Q: What does r2SCAN+rVV10 give for the band of the Hf-O stretch of O bonded to Hf and Mo (the lower in wavenumber of 2 such; one mode per cell) at the reacting site after the step O-H* + MoO2Cl2 → O-MoO2Cl* + HCl on amorphous HfO2 surface with 6.7 OH groups per nm² (lateral cell size 1.2 nm²) (remark: such values missed their lab check in r2SCAN+rVV10; one small patch, and a learned potential made the glass; the product may have lower forms)?
A: The harmonic frequency ω is 502 cm⁻¹.

Task: estimate the rev-vdW-DF2 result for the band of the Hf-O stretch of OH bonded to Hf (mixed with the bend of OH bonded to Hf; the 3rd highest in wavenumber of 3 such; 2 modes per cell) at the reacting site before the step Hf-O-H* + AlMe3 → Hf-O-AlMe2* + CH4 (earlier: HfCl4 binds at O-H and loses Cl as HCl, then H2O replaces the grafted group's Cl with OH, releasing HCl (three times)) on low-cristobalite SiO2(101) (single-silanol coverage: 4.9 nm⁻²) (lateral cell size 1.6 nm²) (remark: such values missed their lab check in r2SCAN+rVV10).
Answer: harmonic band position averaged over modes with intensities as weights 531 cm⁻¹

Q: What does r2SCAN+rVV10 give for the band of the symmetric Zn-O stretch of OH bonded to two Zn (one mode per cell) at the reacting site after the step O-H* + O-AlCl2* → (O)2AlCl* + HCl (earlier: AlCl3 monomer binds at O-H and loses Cl as HCl) on amorphous InGaZnO4 surface with 6.9 OH groups per nm² (lateral cell size 1.2 nm²) (remark: such values missed their lab check in r2SCAN+rVV10; one small patch, and a learned potential made the glass; other bonds also changed, which the equation doesn't show; the product may have lower forms; less sure, as it couples to atoms that were held)?
A: The harmonic frequency ω is 427 cm⁻¹ and the ω_harm (D in place of H) is 417 cm⁻¹.

Task: estimate the r2SCAN+rVV10 result for the band of the O-H stretch of OH bonded to Mo (one mode per cell) at the reacting site after the step O-MoCl4* + H2O → O-MoCl3(OH)* + HCl (earlier: MoCl5 binds at O-H and loses Cl as HCl) on hydroxylated α-Al2O3(0001) (15.3 bridging OH/nm²) (lateral cell size 1.4 nm²) (remark: such values missed their lab check in r2SCAN+rVV10; the product may have lower forms).
Answer: harmonic frequency ω 3695 cm⁻¹, Morse-corrected vibrational frequency 3501 cm⁻¹ and ω_harm (D in place of H) 2688 cm⁻¹

Q: What does r²SCAN give for the Sb–C complex (Sb_Ge–C_Ge) in diamond-cubic germanium [Fd-3m] (at the measured lattice, charge +1, C3v symmetry, local vibrational mode: the 2nd highest of 2)?
A: The harmonic frequency ω is 491 cm⁻¹, the harmonic frequency calculated in the 64-atom host supercell with one k-point is 471 cm⁻¹ and the harmonic vibrational wavenumber after ¹²C → ¹³C isotopic substitution of the defect's C is 473 cm⁻¹.

Task: estimate the RPBE at r2SCAN's lattice result for the N–F complex (N_O–F_O) in rutile tin(IV) oxide (charge 0, C2v symmetry, local vibrational mode: the highest of 3) (remark: its lab check passed, but had no case like this; may lie within the host's longitudinal optical band).
Answer: harmonic frequency ω 811 cm⁻¹

Q: What does GGA-PBEsol give for the band of the Si-H stretch of SiH bonded to three Si (4 modes per cell) at the reacting site before the step Si-H* + Mo(NtBu)2(NMe2)2 → Si-Mo(NtBu)2(NMe2)* + HNMe2 on H-passivated Si(100)-2×1 surface made up of H–Si–Si–H dimers (lateral cell size 1.2 nm²)?
A: The harmonic band position averaged over modes with intensities as weights is 2097 cm⁻¹.

Q: What does r2SCAN+rVV10 give for the band of the antisymmetric N-C stretch of CH3 bonded to N (mixed with the rock of CH3 bonded to N; the lower in wavenumber of 2 such; one mode per cell) at the reacting site after the step Hf(NMe2)4 → Hf(NMe2)3* + NMe2* on Al(111) (clean) (lateral cell size 1.1 nm²) (remark: such values missed their lab check in r2SCAN+rVV10; the product may have lower forms)?
A: The harmonic frequency ω is 1041 cm⁻¹ and the ω_harm (D in place of H) is 817 cm⁻¹.